Computed values

Q: What does MS2 give for marcasite-type RuAs2 in Pnnm (+2.4% biaxial strain in the (001) plane)?
A: The strain-induced change in total energy is 24.29 meV atom⁻¹ and the mean biaxial stress (tension positive) is 9.371 GPa.

Task: estimate the PBEsol result for SrSn2As2 in R-3m (+1.6% biaxial strain in the (0001) plane, other dimensions held).
Answer: strain-induced change in total energy 5.362 meV atom⁻¹ and mean biaxial stress (tension positive) 1.952 GPa

Q: What does PBEsol give for Cu2In2S3Se in C2 (+1% uniaxial strain along [010])?
A: The strain-induced change in total energy is 0.288 meV atom⁻¹ and the uniaxial stress (tension positive) is 0.427 GPa.

Q: What does GFN1-xTB (tight binding) give for monoclinic C₄CrTi₂V in C2/m, no. 12 (-1.6% biaxial strain in the (100) plane)?
A: The strain-induced change in total energy is 4.397 meV atom⁻¹ and the mean biaxial stress (tension positive) is -6.996 GPa.

Task: estimate the LDA result for GeSi3O8 in Cmmm (+3.38% shear strain between [010] and [001]).
Answer: strain-induced change in total energy 5.706 meV atom⁻¹ and stress in shear 6.649 GPa

Task: estimate the PBEsol0 result for monoclinic rubidium molybdate (+2.25% uniaxial strain along [100]) (remark: doubtful: it includes the strain energy of another functional's geometry).
Answer: strain-induced change in total energy 1.306 meV atom⁻¹

Task: estimate the SevenNet-l3i5 (machine-learned potential) result for Ti3TaSi8 in Cm (+1.2% uniaxial strain along [010]).
Answer: strain-induced change in total energy 0.973 meV atom⁻¹ and uniaxial stress (tension positive) 1.803 GPa

Task: estimate the PBE result for orthorhombic BiNa₃O₄ in Cmmm, no. 65 (-2.4% biaxial strain in the (001) plane).
Answer: strain-induced change in total energy 6.576 meV atom⁻¹ and mean biaxial stress (tension positive) -3.324 GPa

Task: estimate the PBE result for Pb2SnSSe2 in Immm (-1.5% uniaxial strain along [100]).
Answer: strain-induced change in total energy 1.122 meV atom⁻¹ and uniaxial stress (tension positive) -0.804 GPa

Task: estimate the SevenNet-l3i5 (machine-learned potential) result for rhombohedral AlO₃Ti in R3c, no. 161 (+3% uniaxial strain along [1-100], other dimensions held).
Answer: strain-induced change in total energy 9.024 meV atom⁻¹ and uniaxial stress (tension positive) 9.693 GPa

Task: estimate the PBEsol result for orthorhombic ordered In₀.₈Al₀.₂P₀.₄Sb₀.₆ in Imm2, no. 44 (+0.5% biaxial strain in the (001) plane).
Answer: strain-induced change in total energy 0.320 meV atom⁻¹ and mean biaxial stress (tension positive) 0.352 GPa

Task: estimate the GFN1-xTB (tight binding) result for In5Al2N7 in C2 (+1.6% biaxial strain in the (001) plane).
Answer: strain-induced change in total energy 3.100 meV atom⁻¹ and mean biaxial stress (tension positive) 1.942 GPa